We ran HSE06 on r²SCAN geometries on a metal with a share of the trapped electrons at an O vacancy holding one H (charge -1; with two electrons trapped on metals) in amorphous multicomponent oxide with In, Ga and Zn cations in a mole ratio of 2:1:1 (remark: such values missed their lab check, which had only other elements; a learned potential made the glass; most sites may ionize in a larger cell; some sites aren't minima in HSE06; some sites include a lasting rearrangement of the glass; most sites are probably less stable than at charge +1) and found that its site-averaged magnitude of C_Q for ¹¹⁵In (33 sites with In in that position) is 279 MHz, its min. absolute ¹¹⁵In QCC (C_Q, 33 In sites) is 170 MHz, its highest absolute value of C_Q(¹¹⁵In) across 33 sites occupied by indium is 393 MHz, its 1σ spread in the magnitude of C_Q(¹¹⁵In) across 33 In sites is 65 MHz, its mean magnitude of the ¹¹⁵In quadrupolar coupling constant C_Q over the 8 sites coordinated by 3 O is 267 MHz and its mean magnitude of the ¹¹⁵In quadrupolar coupling constant C_Q over the 14 sites coordinated by 4 O is 295 MHz.
We ran DFT (r2SCAN) on a metal with a share of the trapped electrons at interstitial H (charge -1; with two electrons trapped on metals) in indium zinc oxide (amorphous, 2 In per 1 Zn) (remark: such values missed their lab check, which had only other elements; a learned potential made the glass; most sites may ionize in a larger cell; some sites aren't minima in HSE06; most sites include a lasting rearrangement of the glass; most sites are probably less stable than at charge +1) and found that its site-averaged magnitude of C_Q for ¹¹⁵In (49 sites with In in that position) is 227 MHz, its min. absolute ¹¹⁵In QCC (C_Q, 49 In sites) is 81 MHz, its highest absolute value of C_Q(¹¹⁵In) across 49 sites occupied by indium is 440 MHz, its 1σ spread in the magnitude of C_Q(¹¹⁵In) across 49 In sites is 88 MHz, its mean magnitude of the ¹¹⁵In quadrupolar coupling constant C_Q over the 10 sites coordinated by 3 O is 271 MHz and its mean magnitude of the ¹¹⁵In quadrupolar coupling constant C_Q over the 32 sites coordinated by 4 O is 227 MHz.
We ran HSE06 on r²SCAN geometries on the nearest metal to an H on metal at interstitial H (charge -1) in indium gallium oxide (amorphous, 1 In per 1 Ga) (remark: such values missed their lab check, which had only other elements; a learned potential made the glass; some sites include a lasting rearrangement of the glass; most sites probably have a lower form) and found that its site-averaged magnitude of C_Q for ¹¹⁵In (12 sites with In in that position) is 289 MHz, its min. absolute ¹¹⁵In QCC (C_Q, 12 In sites) is 184 MHz, its highest absolute value of C_Q(¹¹⁵In) across 12 sites occupied by indium is 467 MHz, its 1σ spread in the magnitude of C_Q(¹¹⁵In) across 12 In sites is 93 MHz, its size of the quadrupole coupling C_Q of ¹¹⁵In, mean over the 4 sites where it's bonded to 4 O and 1 H is 240 MHz and its size of the quadrupole coupling C_Q of ¹¹⁵In, mean over the 6 sites where it's bonded to 5 O and 1 H is 270 MHz.
We ran DFT (r2SCAN) on the nearest metal to an H on metal at an O vacancy holding one H (charge -1; with two electrons trapped on metals) in indium zinc oxide (amorphous, 1 In per 1 Zn) (remark: such values missed their lab check, which had only other elements; a learned potential made the glass; most sites may ionize in a larger cell; some sites aren't minima in HSE06; most sites are probably less stable than at charge +1) and found that its site-averaged magnitude of C_Q for ¹¹⁵In (5 sites with In in that position) is 253 MHz, its min. absolute ¹¹⁵In QCC (C_Q, 5 In sites) is 133 MHz, its highest absolute value of C_Q(¹¹⁵In) across 5 sites occupied by indium is 495 MHz and its 1σ spread in the magnitude of C_Q(¹¹⁵In) across 5 In sites is 143 MHz.
We ran DFT (r2SCAN) on the metal atom (of those within 4 Å) whose 1s level changes most at interstitial H (charge +1) in indium gallium oxide (amorphous, 1 In per 5 Ga) (remark: such values missed their lab check, which had only other elements; a learned potential made the glass; some sites include a lasting rearrangement of the glass) and found that its site-averaged magnitude of C_Q for ¹¹⁵In (8 sites with In in that position) is 247 MHz, its min. absolute ¹¹⁵In QCC (C_Q, 8 In sites) is 188 MHz, its highest absolute value of C_Q(¹¹⁵In) across 8 sites occupied by indium is 357 MHz, its 1σ spread in the magnitude of C_Q(¹¹⁵In) across 8 In sites is 55 MHz, its mean magnitude of the ¹¹⁵In quadrupolar coupling constant C_Q over the 3 sites coordinated by 5 O is 225 MHz and its mean magnitude of the ¹¹⁵In quadrupolar coupling constant C_Q over the 5 sites coordinated by 6 O is 260 MHz.
When the metal atom (of those within 4 Å) whose 1s level changes most at interstitial H (charge +1) in indium zinc oxide (amorphous, 1 In per 3 Zn) is calculated with HSE06 on r²SCAN geometries (remark: such values missed their lab check, which had only other elements; a learned potential made the glass; some sites include a lasting rearrangement of the glass), the site-averaged magnitude of C_Q for ¹¹⁵In (6 sites with In in that position) is 214 MHz, the min. absolute ¹¹⁵In QCC (C_Q, 6 In sites) is 36 MHz, the highest absolute value of C_Q(¹¹⁵In) across 6 sites occupied by indium is 312 MHz, the 1σ spread in the magnitude of C_Q(¹¹⁵In) across 6 In sites is 97 MHz, the mean magnitude of the ¹¹⁵In quadrupolar coupling constant C_Q over the 3 sites coordinated by 5 O is 242 MHz and the mean magnitude of the ¹¹⁵In quadrupolar coupling constant C_Q over the 3 sites coordinated by 6 O is 187 MHz.